First-principles data

TiW$_{3}$Te$_{6}$S$_{2}$, isolated sheet by revPBE (remark: doubtful: it includes the strain energy of another functional's geometry) -> energy of mixing from W2Te3S and Ti2Te3S as such sheets 21.72 meV/atom
TiWTe$_{3}$S, isolated sheet by SevenNet-l3i5 (machine-learned potential) -> energy of mixing from W2Te3S and Ti2Te3S as such sheets 34.19 meV/atom